Calculated properties

According to the Bethe-Salpeter equation (on r2SCAN's bands, from HSE06's gap), LaAgO₂ (space group R3̄m, #166) (gap: HSE06) has a photon energy of the first bright exciton (counted from HSE06's gap) of 3.71 eV.
At the the Bethe-Salpeter equation (on r2SCAN's bands, from HSE06's gap) level, NaTiO(PO4) (space group Cc) (gap: HSE06) shows a photon energy of the first bright exciton (counted from HSE06's gap) of 3.63 eV.
At the the Bethe-Salpeter equation (on r2SCAN's bands, from HSE06's gap) level, SbPI6 (space group R3) (gap: HSE06) shows a photon energy of the first bright exciton (counted from HSE06's gap) of 2.44 eV.
At the the Bethe-Salpeter equation (on r2SCAN's bands, from HSE06's gap) level, MgTiF6 (space group Fm-3m) (gap: HSE06) shows a photon energy of the first bright exciton (counted from HSE06's gap) of 4.38 eV.
According to the Bethe-Salpeter equation (on r2SCAN's bands, from HSE06's gap), SrLuReH₆ (space group F4̄3m, #216) (gap: HSE06) has a photon energy of the first bright exciton (counted from HSE06's gap) of 2.77 eV.
According to the Bethe-Salpeter equation (on r2SCAN's bands, from HSE06's gap), LuSiB3O8 (space group P21/c) (gap: HSE06) has a photon energy of the first bright exciton (counted from HSE06's gap) of 6.04 eV.
At the the Bethe-Salpeter equation (on r2SCAN's bands, from HSE06's gap) level, Rb₂(N₃)Br (space group I4/mmm, #139) (gap: HSE06) shows a photon energy of the first bright exciton (counted from HSE06's gap) of 4.80 eV.
According to the Bethe-Salpeter equation (on r2SCAN's bands, from HSE06's gap), Li2C2 (space group Immm) (gap: HSE06) has a photon energy of the first bright exciton (counted from HSE06's gap) of 4.06 eV.
According to the Bethe-Salpeter equation (on r2SCAN's bands, from HSE06's gap), Cu₃TaTe₂S₂ (space group Cmm2, #35) (gap: HSE06) has a photon energy of the first bright exciton (counted from HSE06's gap) of 2.40 eV.
At the the Bethe-Salpeter equation (on r2SCAN's bands, from HSE06's gap) level, LiGeBr₃ (space group R3c, #161) (gap: HSE06) shows a photon energy of the first bright exciton (counted from HSE06's gap) of 3.31 eV.
At the the Bethe-Salpeter equation (on r2SCAN's bands, from HSE06's gap) level, K4TaSe4F (space group P-43m) (gap: HSE06) shows a photon energy of the first bright exciton (counted from HSE06's gap) of 2.01 eV.
According to the Bethe-Salpeter equation (on r2SCAN's bands, from HSE06's gap), CsHgCl₃ (space group P4/mbm, #127) (gap: HSE06) has a photon energy of the first bright exciton (counted from HSE06's gap) of 1.98 eV.